DFT results

We ran GGA-PBEsol on AlBN2 (space group P3m1) (-1.5% uniaxial strain along [1-100]) and found that its mean transverse strain is 0.351 %.